Simulation summary

crystal & case & method & remark & integrated IR absorption intensity per cell, polarised along the surface normal [km/mol] \\
\hline
Si(111) with each topmost Si atom capped by a single H & band of the torsion of CH3 bonded to C (mixed with the Hf-N stretch of N bonded to two C and Hf; torsion of CH3 bonded to N; one mode per cell) at the reacting site after the step Si-H* + Hf(NEtMe)4 → Si-Hf(NEtMe)3* + HNEtMe, 1.2 nm² surface cell & rev-vdW-DF2 & not checked against measurements; the product may have lower forms & 0.0 \\
α-cristobalite SiO2(101) with a single-silanol density of 4.9 nm⁻² & band of the Si-O stretch of OH bonded to Si (mixed with the bend of OH bonded to Si; motion of the slab's own bonds; 3 modes per cell) at the reacting site before the step O-H* + MoOCl4 → O-MoOCl3* + HCl, 1.6 nm² surface cell & rev-vdW-DF2 & not checked against measurements & 200 \\